Crystal & Space group & Functional & Remark & Result \\
\hline
Li$_8$NbO$_6$ & P-1 & r2SCAN & - & ⟨μ$_{spin}$(Nb)⟩ including induced moments 0.99 Bohr magnetons \\
CCo$_2$GaSr$_2$ & Immm & r2SCAN & With all its spins parallel, the crystal lies 78 meV per spin above this order in r2SCAN, which is far less than in the model. So its spins don't follow the model, and none of these values can be relied on & ⟨μ$_{spin}$(Co)⟩ including induced moments 0.97 Bohr magnetons \\
CMnPtTi$_2$ & P4/mmm & r2SCAN & - & ⟨μ$_{spin}$(Mn)⟩ including induced moments 2.83 Bohr magnetons \\
Ba$_2$F$_8$V & C2/m & r²SCAN+U & - & ⟨μ$_{spin}$(V)⟩ including induced moments 1 Bohr magnetons \\
CoF$_8$Y$_2$ & C2/m & r²SCAN+U & - & ⟨μ$_{spin}$(Co)⟩ including induced moments 3 Bohr magnetons \\
Cl$_4$InMnRb & P2$_1$/m & r²SCAN+U+rVV10 & - & ⟨μ$_{spin}$(Mn)⟩ including induced moments 5 Bohr magnetons \\
GeMnO$_6$Ti & P4$_2$nm & r²SCAN+U & - & ⟨μ$_{spin}$(Mn)⟩ including induced moments 3 Bohr magnetons \\
Al$_2$CFe$_2$Y & P4/mmm & r2SCAN & - & ⟨μ$_{spin}$(Fe)⟩ including induced moments 1.72 Bohr magnetons \\